## B$_3$PAsSb (Cm, monoclinic), (010)-oriented surface, 8.5 Å film
MS1 results
electron affinity: 4.60 eV

## SbSeS (Cm)
rev-vdW-DF2 results
remark: doubtful: it includes the strain energy of another functional's geometry
energy of mixing from SbSe2 and SbS2 in the C2/m structure: 10.02 meV/atom

## BiNO$_4$ (Aem2, orthorhombic), neutral O-site vacancy (site 1 of 3), 48-atom cell
DD-r2SCANH results
calculated widest gap near the Fermi level: 3.134 eV
calculated gap between filled and empty levels: 3.134 eV

## Co2Ag2Cu3 (C2/m)
EAM (force field) results
remark: doubtful: it relaxed to a cell whose proportions differ from the given one's by over 8%
bulk modulus: 124 GPa

## PuBr$_3$ (plutonium(III) bromide) (Cmcm, orthorhombic), 2D form, 1 layer
LDA (VWN) results
remark: doubtful
density of states within about 0.2 eV of the Fermi level: 2.806 states/eV per atom
spin polarisation near the Fermi level: 100 %

## NbTa$_2$TiC$_4$ (P4mm, tetragonal), (110)-oriented surface, 4.4 Å film
GGA-PBEsol results
calculated band gap: 0.00 eV

## CaLaAuSn (F-43m)
HSE results
calculated gap between filled and empty levels: 0.000 eV

## AgRb$_5$As$_2$ (R-3m, rhombohedral)
HSE results
mean electron mass: 0.19 electron masses

## Cr3Si (Pm-3n), Hf substituting for Cr, 1 in 24
GGA-PBEsol results
density of states within about 0.4 eV of the Fermi level: 0.666 states/eV per atom

## BaSrZn2 (P4/mmm), neutral O interstitial, 32-atom cell
GGA-PBEsol results
density of states within about 0.4 eV of the Fermi level: 0.722 states/eV per atom

## Al$_2$Fe$_5$Si (Fmmm, orthorhombic)
PBEsol+DMFT results
largest lasting moment of a d shell in the paramagnet: 2.050 μB
largest instantaneous moment of a d shell: 2.418 μB

## AuCs$_5$As$_2$ (R-3m, rhombohedral), substitutional Ni on the Au site, 1 in 4
HSE12 results
remark: doubtful
calculated widest gap near the Fermi level: 1.603 eV
calculated gap between filled and empty levels: 1.603 eV

## CdSnBi2 (I-42d)
r²SCAN results
density of states within about 0.2 eV of the Fermi level: 0.055 states/eV per atom

## KRbTeBr$_4$I$_2$ (Cm, monoclinic)
HSE results
calculated band gap: 2.51 eV

## AlCuPtY$_3$Mg$_3$ (P3, trigonal)
HISS results
density of states within about 0.4 eV of the Fermi level: 0.561 states/eV per atom

## TiZr$_3$Te$_8$ (R-3m, rhombohedral)
HSE12s results
calculated band gap: 0.00 eV

## Cs2As3 (Fmmm)
HSE results
lattice constant a: 9.799 Å
lattice constant b: 10.55 Å
lattice constant c: 15.92 Å

## Ti6RuSi11 (P1), far pair
WC results
density of states within about 0.4 eV of the Fermi level: 0.503 states/eV per atom

## Sr$_2$GeNAs (P2$_1$/m, monoclinic), (010)-oriented surface, 5.9 Å film
GGA-PBEsol results
ionization potential: 3.14 eV

## Sb2STe2 (P2/m), sheet, 3 layers
HSE06+D3 results
mean distance to the nearest neighbour: 2.793 Å
height between the outermost atoms: 27.86 Å
mean spacing of the layers: 10.14 Å

## HfSeH$_2$ (R3m, rhombohedral), neutral H-site vacancy (site 1 of 2), 32-atom cell
r²SCAN results
mean outward shift of the defect site's first shell of neighbours: -0.138 Å
largest shift of a host atom: 0.295 Å

## Sn$_4$AgCo$_2$ (R-3m, rhombohedral), (10-11)-oriented surface, 3.6 Å film
DFT-LDA results
remark: doubtful: it includes the strain energy of another functional's geometry
surface energy: 1.12 J/m²

## ZnN$_2$F$_2$ (C2/m, monoclinic), substitutional C on the N site, 1 in 14
HSE06+D3(BJ) results
calculated widest gap near the Fermi level: 4.249 eV
calculated gap between filled and empty levels: 2.579 eV
net spin moment of the cell: 1 μB
largest spin moment on one atom: 0.404 μB

## Sn$_4$Cu$_2$ZrHf (P4mm, tetragonal), substitutional Sc on the Zr site, 1 in 4
r²SCAN results
density of states within about 0.4 eV of the Fermi level: 0.403 states/eV per atom

## NiRuSrO$_6$ (P312, trigonal)
TASK results
density of states within about 0.2 eV of the Fermi level: 0.445 states/eV per atom
spin polarisation near the Fermi level: 100 %
largest spin moment on one atom: 1.390 μB

## Mo$_2$Ti$_2$S$_7$Te (P3m1, trigonal), substitutional In on the Ti site (3-fold site), 1 in 8
DFT-LDA results
remark: doubtful: it includes the strain energy of another functional's geometry
substitution energy: 3.28 eV

## K2OsO2Cl4 (I4/mmm), (101) surface, 10.8 Å film
r²SCAN results
ionization potential: 6.36 eV

## HgTeSe$_2$ (C2/m, monoclinic)
TPSS results
remark: doubtful: it includes the strain energy of another functional's geometry
energy of formation: -0.08 eV per atom

## In$_8$Se (I4/mmm, tetragonal)
r2SCAN+SOC results
remark: doubtful: it includes the strain energy of another functional's geometry
energy of formation: -0.05 eV per atom

## GaSBr (Pmn2$_1$, orthorhombic)
r2SCAN+D3(BJ) results
lattice constant a: 3.693 Å
lattice constant b: 7.863 Å
lattice constant c: 5.277 Å
density: 3.937 g/cm³
mean distance to the nearest neighbour: 2.285 Å
mean spacing of the layers: 7.863 Å

## BiMg$_8$ (I4/mmm, tetragonal), (110)-oriented surface, 13.7 Å film
HSE results
calculated band gap: 0.00 eV

## VMoW$_2$Se$_8$ (Pmm2, orthorhombic), substitutional Sb on the W site (site 2 of 2), 1 in 4
r2SCAN+rVV10 results
lattice constant a: 3.400 Å
lattice constant b: 12.73 Å
lattice constant c: 5.904 Å
mean distance from the doped site to its 6 nearest neighbours: 2.676 Å
change in volume per atom: 4.181 %